{"compound": "zinc-blende GeSi", "space_group": "F-43m", "method": "r2SCAN, with faces that PET-OMat relaxed and DFT didn't", "formation energy of a 5 nm nanoparticle (slabs relaxed with an MLIP only) [eV/atom]": 0.202}